β-CoAl, shear strain of +3.6% between the [110] and [001] directions / DFT (LDA) / lowest optical phonon at the zone centre (negative if imaginary) 325.0 cm⁻¹
In2Ga5P3As4 in R3m, #160 / PET-OMat-S (machine-learned potential) / lowest optical phonon at the zone centre (negative if imaginary) 32.72 cm⁻¹
Sn6SeTe5 in C2/m / DFT (PBEsol) / lowest optical phonon at the zone centre (negative if imaginary) 12.84 cm⁻¹
CaCl2 in R-3m / rev-vdW-DF2 / lowest optical phonon at the zone centre (negative if imaginary) 165.9 cm⁻¹ / mean lattice thermal conductivity at 300 K 3.382 W/(m K) / mean lattice thermal conductivity at 300 K with a single isotope of each element 3.418 W/(m K) [expt.: CaCl2 (Pnnm): thermal conductivity = 0.04 W/(cm K), or 4 W/(m K)]
GaSb3As4 in P-3m1 / DFT (PBEsol) / lowest optical phonon at the zone centre (negative if imaginary) -83.75 cm⁻¹
Y6In2GaP3 in C2/m, #12 / PET-OMat-S (machine-learned potential) / lowest optical phonon at the zone centre (negative if imaginary) 45.87 cm⁻¹
BaN2 in C2/c, #15, at the lattice parameters of RaN2 / PET-MAD-S 1.6 (machine-learned potential) / lowest optical phonon at the zone centre (negative if imaginary) 56.75 cm⁻¹
ordered In0.5Ga0.5Te in P3m1, #156, (0001) plane strained biaxially by +2.4%, remaining dimensions unchanged / PET-OMat-S+D3(BJ) (machine-learned potential) / lowest optical phonon at the zone centre (negative if imaginary) 17.67 cm⁻¹
Hg3MgSeTe3 in Pmm2, #25 / SOGGA / lowest optical phonon at the zone centre (negative if imaginary) 18.58 cm⁻¹
B19 TiAu / hybrid DFT (HSE06) / lowest optical phonon at the zone centre (negative if imaginary) 75.67 cm⁻¹
Cr3Al in Fm-3m, #225, at the lattice parameters of Co3Al / DFT (PBEsol) / lowest optical phonon at the zone centre (negative if imaginary) 240.5 cm⁻¹
NbZrN in P4/nmm, #129 / DFT (PBEsol) / lowest optical phonon at the zone centre (negative if imaginary) 106.8 cm⁻¹